crystal  space group  system  functional  remark  result
Ba3Ge4  Cmmm  ε_biax = -1.5% in the (001) plane  DFT (r2SCAN)  -  longest distance from Ba to its first shell of neighbours 3.945 Å
C2H12F6N6Ti  C2/m  +2.4% biaxial strain in the (001) plane  rVV10  doubtful  hole mass (harmonic mean over directions) 2.311 m_e
NpCuNO  P4/nmm  -  PBEsol+SOC  -  density of states within about 0.2 eV of the Fermi level 1.421 states/eV per atom; largest spin moment on one atom 2.778 μB; largest orbital moment on one atom, in size 2.395 μB
Nb2MnAu9  P4/mmm  -  PET-OMat-S (machine-learned potential)  -  formation energy 0.09 eV/atom
Cs4MoS4  P-43m  -  AM05  -  magnetic moment 0.22 μB/atom
Bi2AsTe  R-3m  -  DFT (LDA)  -  volume 29.2 Å³/atom
TiAuNiGa  F-43m  -  DFT (r2SCAN)  doubtful: the cell is unstable against strain in DFT  elastic constant C11 158.5 GPa; elastic constant C12 169.7 GPa; elastic constant C44 53.00 GPa
TiS2Br2  C2/m  same cell size and shape as ZrS2Br2  HSE06+D3  -  calculated band gap 1.97 eV
XeC2O4F2  C2/m  at p = 1.5 GPa  DFT (LDA)  -  electron effective mass 1.54 m_e
NbMoO5  Pmma  -  hybrid DFT (HSE06)  doubtful: it includes the strain energy of another functional's geometry  formation energy -2.17 eV/atom
Cu2MoCl6  R-3  ε_biax = -0.75% in the (0001) plane  r²SCAN+D3(BJ)  -  density of states within about 0.2 eV of the Fermi level 0.479 states/eV per atom; spin polarisation near the Fermi level 99.95 %; largest spin moment on one atom 2.031 μB; energy relative to the unstrained cell 0.757 meV/atom; mean in-plane stress, positive in tension -0.571 GPa
SrCaAu2Pb2  P-3m1  same cell size and shape as SrCaAu2Sn2  hybrid DFT (HSE06)  -  density of states within about 0.2 eV of the Fermi level 0.263 states/eV per atom